Calculated properties

Q: What does RPBE give for the (121) face of copper molybdenum oxide Cu3Mo2O9 [P-1, No. 2] (remark: relaxed again to a b axis 12% longer than its try's)?
A: The RPBE adsorption energy of O is 3.41 eV.

Q: What does r2SCAN+rVV10 give for CuFNbO3 [P-1, No. 2]?
A: The G is 53 GPa and the Young's modulus E is 138 GPa.